* near-interfacial O_i defect in an a-SiO₂/a-InGaZnO₄ stack, interface 1, 4.7 Å into a-InGaZnO₄, bonds to 1 Ga + 1 In + 1 O (q = +2) and to 2 Ga + 2 In (q = -2): HISS (remark: one site in one model; a metastable level in HSE06; the glass itself may hold the carrier; includes a wider rearrangement of the stack; the defect moves or rebonds away from this site; not converged with the cell's size; the same calculation in HSE06 missed its lab check) (0/-1) charge transition level above the VBM of amorphous InGaZnO₄ 3.23 eV
* gallium on the hafnium site near the interface of a-HfO₂ on a-InGaZnO₄, interface 2, depth 1.7 Å into a-HfO₂, 6 oxygen neighbors: HISS (remark: one site in one model; involves a charge at which the stack's own anions bond to each other; the same calculation in HSE06 missed its lab check) (+1/-1) charge transition level above the VBM of amorphous InGaZnO₄ 2.37 eV
* nitrogen on the oxygen site near the interface of a-Al₂O₃ on a-InGaZnO₄, z = 2.5 Å into amorphous InGaZnO₄, with z = 0 at interface 1: HSE06 (remark: one site in one model; a metastable level; the glass itself may hold the carrier; this method missed its lab check) (0/-1) charge transition level above the VBM of amorphous InGaZnO₄ 1.67 eV